Calculated properties

[r2SCAN (VASP)] AlN (aluminum nitride) (F-43m, cubic), O_N at the (111) intrinsic stacking fault, charge +1, relative to its site in the bulk on the polar fault's lower-energy side (remark: not checked against measurements; uncertain by about 0.02 eV from the potential step across the fault): site energy (0.3 Å from the fault's middle towards the anion face, in hexagonal stacking) = 0.318 eV, site energy (2.2 Å from the fault's middle towards the cation face, in hexagonal stacking) = 0.069 eV, site energy (2.8 Å from the fault's middle towards the anion face, in cubic stacking) = 0.499 eV, site energy (4.7 Å from the fault's middle towards the cation face, in cubic stacking) = -0.003 eV, site energy (12.3 Å from the fault's middle towards the cation face, in cubic stacking) = 0.002 eV